Calculated properties

crystal  symmetry  case  functional  result
ordered Ga0.75Al0.25N  I-42m  biaxial ε∥ = +2.4%, (001) plane  DFT (PBEsol)  volume 11.4 Å3/atom
Al3 Ru1 Sn2 Zr3  P-62m  -  r2SCAN meta-GGA  phonon contribution to the basal-plane electrical resistivity at 300 K 76.65 uOhm cm; phonon-limited electrical resistivity ρc at 300 K 97.64 uOhm cm; e-ph coupling constant 0.590; electron mean free path at 300 K 3.029 nm
Ge1 Mo1 Ni1  P-6m2  -  DFT (PBEsol)  density 9.509 g/cm3; mean distance to the closest neighbouring atom 2.477 Å; lattice parameter a 4.074 Å; c 2.761 Å; mean distance between the germanium site and the 11 closest atoms 2.631 Å
N3 Y1 Zr2  P-3m1  -  HSE06 hybrid DFT  formation enthalpy -1.86 eV/atom
ScIrCu  Cmcm  -  HSE06 hybrid DFT  θD from elastic constants 294.0 K
Cu1 Hf1 Zn1  P-6m2  -  r2SCAN meta-GGA  formation enthalpy -0.19 eV/atom
ordered MgBr0.5I1.5  Pm  -  DFT-LDA  hole eff. mass (directional harmonic avg.) 0.620 m₀; modulus of rigidity (Hill average) 10.66 GPa; VRH Young's modulus 26.90 GPa; ν (Hill average) 0.261
wurtzite AlN  -  biaxial ε∥ = -1.6%, (11-20) plane  PET-OMAD-S (machine-learned potential)  ΔE vs. the undeformed cell 6.646 meV/atom; direction-averaged in-plane stress σip (positive for tension) -6.209 GPa